DFT results

- NbVO5 (Pnma): r2SCAN density 3.60 g cm⁻³, energy above the lowest-energy combination of other phases 23 meV/atom, energy of cohesion 6.31 eV/atom